Q: What does DFT-PBEsol give for monoclinic Ge₅Si [#12]?
A: The bulk modulus is 73 GPa.

Task: estimate the r2SCAN+D3(BJ)-ATM result for the cubic Pd₂P (111) surface [#225] (13.0 Å film).
Answer: E_surf 1.05 J/m²

Task: estimate the DFT-HSE06 result for monoclinic Hg₃Mg₆Se₄S₂Te₃ [#8].
Answer: calculated bandgap energy 1.11 eV

Q: What does SOGGA give for a (0001) film of Pd3Ni (about 9 Å thick, with Pt for the outermost Pd)?
A: The E_vac − EF is 5.58 eV.

Q: What does DFT-PBEsol give for the AlB2-type CrB₂ (112̄0) surface (7.4 Å film)?
A: The electronic density of states near the Fermi level (within about 0.2 eV) is 0.608 states/eV per atom, the spin polarization around the Fermi energy is -9.58 % and the largest on-site spin moment is 0.625 Bohr magnetons.

Task: estimate the DFT-HSE06 result for the monoclinic AgH₃NBr (010) surface [#11] (11.8 Å film).
Answer: calculated Eg^dir 3.715 eV

Task: estimate the DFT (LDA) result for Cd substituting for Ru in RuN2 [Pnnm] (1 in 8).
Answer: electronic density of states near the Fermi level (within about 0.4 eV) 0.430 states/eV per atom

Q: What does DFT-r2SCAN give for a copper substitutional on zinc (Cu_Zn) (next to 4 Se) in trigonal Hg₄Zn₂Se₃Te₃ [#156] (1 in 6) (remark: doubtful: the moment doesn't fit the electron count, so bands are partly filled on this k-mesh)?
A: The net spin magnetic moment per cell is 0.773 Bohr magnetons and the largest on-site spin moment is 0.205 Bohr magnetons.